Simulation summary

Within r2SCAN+rVV10, Y/Nb-substituted SrZrO3 in the perovskite structure (1 Zr-site Y and 1 Zr-site Nb per 8 f.u.) (most stable configuration found, fully relaxed, P-1 symmetry, pseudocubic a ≤ b ≤ c) (remark: this method missed its lab check) is found to have a wavenumber of the soft transverse optical phonon polarised along a of 74 cm-1, a soft-mode frequency along the b axis of 79 cm-1, a soft phonon frequency for polarization along c of 152 cm-1, a relative weight of the soft mode in the phonon part of the permittivity (E ∥ a) of 0.24, a proportion of the ionic dielectric response along b arising from the soft phonon of 0.12 and a soft-mode share of the c-axis lattice permittivity of 0.14.